First-principles data

monoclinic CoTeI [C2/m], nanosheet, 1L by rVV10 => E_vac − E_CBM 4.4 eV
(010) monoclinic Ge2Sb2SeTe4 surface [Cm], d_slab = 5.9 Å by HSE06 hybrid DFT => E_vac − E_CBM 3.7 eV
RhAsTe, (001) surface slab, thickness ≈ 12 Å by r2SCAN meta-GGA => E_vac − E_CBM 4.7 eV
MgPSe3, nanosheet by DFT-LDA => E_vac − E_CBM 4.2 eV
trigonal ordered GaTe0.5Se0.5 [P3m1], nanosheet, 1L by r2SCAN+D3(BJ) (remark: doubtful) => E_vac − E_CBM 3.6 eV
monoclinic ordered Sn0.6Ge0.4S0.4Se1.6 [Cm], nanosheet, 1L by TASK (remark: doubtful) => E_vac − E_CBM 5.2 eV
(11-20) trigonal TlPbCsCl6 surface [P312], d_slab = 14.4 Å by HSE06 hybrid DFT => E_vac − E_CBM 4.4 eV
Pb4SnS3Se2 [Imm2], (010) surface, 11.9 Å film by r2SCAN meta-GGA => E_vac − E_CBM 3.1 eV
(11-20) rhombohedral Ga2In2N3As surface [R3m], d_slab = 3.5 Å by r2SCAN+D3(BJ)-ATM => E_vac − E_CBM 3.7 eV
AuAsO4 [I-4], (100) surface, 12.1 Å film by PBEsol+D3(BJ) => E_vac − E_CBM 6.2 eV
(010) monoclinic CaH2PbO2Br2 surface [Cm], d_slab = 9.7 Å by DFT-LDA => E_vac − E_CBM 3.2 eV
LuVO3 [Pnma], (001) surface, 5.1 Å film by HSE06 hybrid DFT => E_vac − E_CBM 2.6 eV